| Formula | Symmetry | Functional | Result | experimental value |
|---|---|---|---|---|
| Co₃Se₂S | Pmmn | r2SCAN meta-GGA | D_calc 5.16 g/cm3; E_hull (compound itself excluded from the hull) 112 meV per atom; E_coh 3.96 eV atom⁻¹; N(EF) 0.33 per eV per atom | - |
| Sc3IrC4 | C2/m | DFT (PBE) | D_calc 6.65 g/cm3; E_hull (compound itself excluded from the hull) -13 meV per atom; E_coh 6.90 eV atom⁻¹; N(EF) 0.21 per eV per atom | - |
| LiMnN | F4̄3m | r2SCAN meta-GGA | D_calc 4.22 g/cm3; E_coh 3.68 eV atom⁻¹ | - |
| CsNi3Se2S2 | P-3m1 | DFT (PBE) | D_calc 4.26 g/cm3; E_hull (compound itself excluded from the hull) 11 meV per atom; E_coh 3.85 eV atom⁻¹; N(EF) 0.96 per eV per atom | - |
| RhSiB | F4̄3m | r2SCAN meta-GGA | D_calc 6.17 g/cm3; E_coh 5.26 eV atom⁻¹; N(EF) 0.49 per eV per atom | - |
| Sc2TiO2S2 | P63/mmc | r2SCAN meta-GGA | D_calc 3.94 g/cm3; E_hull (compound itself excluded from the hull) 31 meV per atom | - |
| Th₂AsP₂ | P4/nmm | r2SCAN meta-GGA | D_calc 8.18 g/cm3; E_hull (compound itself excluded from the hull) 53 meV per atom; E_coh 5.75 eV atom⁻¹; N(EF) 0.48 per eV per atom | - |
| La₂IrO₆ | P2/c | r2SCAN meta-GGA | D_calc 7.06 g/cm3; E_hull (compound itself excluded from the hull) 43 meV per atom; E_coh 5.99 eV atom⁻¹ | - |
| BN | P63/mmc | r2SCAN meta-GGA | D_calc 2.21 g/cm3; E_coh 6.87 eV atom⁻¹ | density 2.27 g/cm³ (hexagonal, theoretical density), cohesive energy 6.6 eV per atom (hexagonal) |
| CaAg | P6₃/mmc | r2SCAN meta-GGA | D_calc 4.32 g/cm3; E_coh 2.69 eV atom⁻¹; N(EF) 0.671 per eV per atom | - |
| VO2 | Pbcn | r2SCAN meta-GGA | D_calc 4.73 g/cm3; E_hull (compound itself excluded from the hull) 8 meV per atom; E_coh 6.08 eV atom⁻¹; N(EF) 0.07 per eV per atom | VO2 (P21/c): density 4.65 g/cm³ (specific gravity), cohesive energy 5.96 eV per atom (heats of formation) |
| ordered Mg₀.₃₇₅Cd₀.₆₂₅ | I4/mmm | r2SCAN meta-GGA | D_calc 6.21 g/cm3; E_hull (compound itself excluded from the hull) 22 meV per atom; E_coh 1.37 eV atom⁻¹; N(EF) 0.36 per eV per atom | - |
| Hf2O(PO4)2 | I4/m | r2SCAN meta-GGA | D_calc 3.52 g/cm3; E_hull (compound itself excluded from the hull) 85 meV per atom; E_coh 6.50 eV atom⁻¹ | - |
| chromium monoxide | P4₂/mmc | r2SCAN meta-GGA | D_calc 4.90 g/cm3; E_hull (compound itself excluded from the hull) 81 meV per atom; E_coh 5.11 eV atom⁻¹ | - |
| Ag5SbTe4 | Cmc21 | DFT (PBE) | D_calc 6.87 g/cm3; E_hull (compound itself excluded from the hull) 19 meV per atom; E_coh 2.55 eV atom⁻¹; N(EF) 0.00 per eV per atom | - |
| LiGdSi | P6̄2m | DFT (PBE) | D_calc 5.17 g/cm3; E_hull (compound itself excluded from the hull) -49 meV per atom; E_coh 3.87 eV atom⁻¹; N(EF) 0.07 per eV per atom | - |
| NbMnBe | Pnma | r2SCAN meta-GGA | D_calc 6.63 g/cm3; E_hull (compound itself excluded from the hull) -8 meV per atom; E_coh 4.63 eV atom⁻¹; N(EF) 0.42 per eV per atom | - |
| KZn₄As₃ | Cmcm | r2SCAN meta-GGA | D_calc 4.82 g/cm3; E_hull (compound itself excluded from the hull) 8 meV per atom; E_coh 2.30 eV atom⁻¹ | - |
| Y2AlGe2 | Immm | DFT (PBE) | D_calc 5.40 g/cm3; E_hull (compound itself excluded from the hull) 5 meV per atom; E_coh 4.61 eV atom⁻¹; N(EF) 0.53 per eV per atom | - |
| InBiPo₃ | R3m | r2SCAN+rVV10 | D_calc 9.00 g/cm3; E_hull (compound itself excluded from the hull) 29 meV per atom; E_coh 2.69 eV atom⁻¹; N(EF) 0.07 per eV per atom | - |
| Rb2LiScBr6 | Fm-3m | r2SCAN meta-GGA | D_calc 3.78 g/cm3; E_coh 3.47 eV atom⁻¹ | - |
| NaMn₂CrO₆ | Cm | r2SCAN+rVV10 | D_calc 3.95 g/cm3; E_hull (compound itself excluded from the hull) 13 meV per atom; E_coh 5.08 eV atom⁻¹ | - |
| PbP₂O₆ | P1̄ | r2SCAN+rVV10 | D_calc 4.85 g/cm3 | PbP2O6 (amorphous): density 5 g/cm³ (melt-quenched glass) |
| LuNi₃Zn₂ | P6/mmm | r2SCAN meta-GGA | D_calc 9.47 g/cm3; E_hull (compound itself excluded from the hull) -4 meV per atom; E_coh 3.93 eV atom⁻¹; N(EF) 0.46 per eV per atom | - |
| Ni₉P₈ | Fm3̄m | DFT (PBE) | D_calc 5.30 g/cm3; E_hull (compound itself excluded from the hull) 82 meV per atom; E_coh 4.56 eV atom⁻¹; N(EF) 0.43 per eV per atom | - |
| CsLiWS₄ | I4̄ | r2SCAN+rVV10 | D_calc 3.83 g/cm3; E_hull (compound itself excluded from the hull) 32 meV per atom; E_coh 4.40 eV atom⁻¹ | - |
| PtAu | P6₃mc | r2SCAN meta-GGA | D_calc 19.92 g/cm3; E_hull (compound itself excluded from the hull) 32 meV per atom; E_coh 4.52 eV atom⁻¹; N(EF) 0.86 per eV per atom | - |
| KHg₃ | P6₃/mmc | r2SCAN meta-GGA | D_calc 8.89 g/cm3; E_hull (compound itself excluded from the hull) 14 meV per atom; E_coh 0.81 eV atom⁻¹; N(EF) 0.44 per eV per atom | - |
| CdCrF₅ | Immm | r2SCAN+U | D_calc 4.34 g/cm3; E_hull (compound itself excluded from the hull) 36 meV per atom | - |
| YbHfF₆ | Fm3̄m | r2SCAN meta-GGA | D_calc 4.88 g/cm3; E_hull (compound itself excluded from the hull) 24 meV per atom; E_coh 5.76 eV atom⁻¹ | - |
| Nb₆Ni₈Be₁₅ | Fm3̄m | r2SCAN meta-GGA | D_calc 6.37 g/cm3; E_hull (compound itself excluded from the hull) -62 meV per atom; E_coh 4.98 eV atom⁻¹; N(EF) 0.39 per eV per atom | - |
| delafossite copper(I) aluminate | R3̄m | r2SCAN+rVV10 | D_calc 5.18 g/cm3; E_hull (compound itself excluded from the hull) -23 meV per atom; E_coh 5.72 eV atom⁻¹ | density 5.104 g/cm³ (rhombohedral, X-ray) |